Calculated properties

We ran r2SCAN on an O atom (bonded to 3 In and 1 Ga at 1.85 to 2.29 Å) in amorphous InGaZnO4 cooled from the melt at 3 K/ps (quenched sample no. 5, free of defects) (remark: such values missed their lab check; a learned potential made the glass) and found that its ¹⁷O quadrupole coupling C_Q (eQV_zz/h) is 3.00 MHz and its EFG tensor asymmetry is 0.75.